Calculations on trihydrido(trimethylamine)aluminium adsorbed on bare Ru(0001) surface (cell footprint 1.01 nm²) with r2SCAN+rVV10 yield a shortest aluminum–ruthenium distance, from the molecule to the surface of 2.42 Å, a shortest hydrogen–ruthenium distance, from the molecule to the surface of 1.69 Å, a largest Al-H bond stretch on adsorption of 16 % and a Q_Bader(adsorbate) of 0.85 e.